Computed values

When the reaction C2F3O2* + H* → CF3COOH at a full inhibitor layer of CF3COOH (bound by CF3COOH + OH* → C2O2F3* + H2O; 3.4 per nm²) on a-SiO2 with an OH site density of 4.1 sites/nm² (A = 1.45 nm² per cell) is calculated with transition-state theory on rev-vdW-DF2//r2SCAN+rVV10 (remark: r2SCAN+rVV10 missed its lab check on layers' densities and losses; a lower path may exist; one patch of a glass that a learned potential made; the adsorbed product is no minimum; the products lie above the transition state; the slab has a lower form), the log10 of the reverse rate constant in s⁻¹ at 250 °C is 12.8.
When the reaction C3H7Si* → C3H7* + Si* at a full inhibitor layer of trichloro(propyl)silane (bound by Si(nPr)Cl3 → SiC3H7* + 3 Cl*; 1.3 per nm²) on bare W(110) (1.48 nm² cell) is calculated with transition-state theory on r2SCAN+rVV10 (remark: this method missed its lab check on layers' densities and losses; the products may lie far above their lowest places), the log10 of the reverse rate constant in s⁻¹ at 250 °C is 11.1.
When the reaction B2H6 → B2H6* (in which its B-H bond parts) on a-Al2O3 with an OH site density of 7.2 sites/nm² (surface cell area 1.11 nm², p = 10 Pa) is calculated with transition-state theory on optB88-vdW//r2SCAN+rVV10 (remark: r2SCAN+rVV10 missed its lab check on sticking probabilities; one patch of a glass that a learned potential made; other bonds change too; the slab has a lower form; with estimated vibrations), the log10 of the reverse rate constant in s⁻¹ at 250 °C is 4.5.
We ran transition-state theory on HSE06-D3(BJ)//r2SCAN+rVV10 on the reaction O-H* + Ru(tmm)(CO)3 → O-Ru(CO)3(tmm·H)* (Ru(tmm)(CO)3 = tricarbonyl(trimethylenemethane)ruthenium) at a full inhibitor layer of butylphosphonic acid (bound by BuPO3H2 + OH* → PC4H10O3* + H2O; 3.3 per nm²), less one molecule per cell, on a-HfO2 with an OH site density of 6.7 sites/nm² (surface cell area 1.19 nm², p = 10 Pa) (remark: not checked against measurements; a product has no bond to the surface, and might desorb; from a constrained structure, not a true saddle; one patch of a glass that a learned potential made; the true top may be higher; with estimated vibrations) and found that its log10 of the reverse rate constant in s⁻¹ at 250 °C is 5.1.
When the reaction Hf(NMe2)4 → C8H23HfN4* + H* (by C-H scission; Hf(NMe2)4 = tetrakis(dimethylamido)hafnium) at a full inhibitor layer of butanoic acid (bound by nPrCOOH → C4H7O2* + ½ H2; 6.3 per nm²), less one molecule per cell, on bare Ru(0001) (1.57 nm² cell, gas at 10 Pa) is calculated with transition-state theory on rev-vdW-DF2//r2SCAN+rVV10 (remark: not checked against measurements; a product has no bond to the surface, and might desorb; with estimated vibrations), the log10 of the reverse rate constant in s⁻¹ at 250 °C is 1.6.
When the reaction Ru(EtCp)2 → C14H17Ru* + H* (by C-H scission, on the surface's metal atoms; Ru(EtCp)2 = bis(ethylcyclopentadienyl)ruthenium) on TiN (100), bare (surface cell area 1.16 nm², p = 10 Pa) is calculated with transition-state theory on rev-vdW-DF2//r2SCAN+rVV10 (remark: this method missed its lab check on sticking probabilities; crowded by its periodic images), the log10 of the reverse rate constant in s⁻¹ at 250 °C is 7.0 and the log10 of the probability of reaction per gas-surface collision at 250 °C is -8.6.
We ran transition-state theory on r2SCAN+rVV10 on the reaction MoCl5 → MoCl4* + Cl* at a full inhibitor layer of (dimethylamino)trimethylsilane (bound by SiMe3(NMe2) → SiC5H14N* + ½ H2; 2.0 per nm²) on bare Mo(110) (1.54 nm² cell, gas at 10 Pa) (remark: not checked against measurements; from a constrained structure, not a true saddle; the inhibitors move aside, over an unknown barrier; with estimated vibrations) and found that its log10 of the reverse rate constant in s⁻¹ at 400 °C is 10.4 and its log10 of the probability of reaction per gas-surface collision at 400 °C is 0.0.